Calculations on the (11-23) facet of rhombohedral Y₂MoRu₃ (space group R-3m) with r2SCAN yield a surface energy of 1.99 J/m2.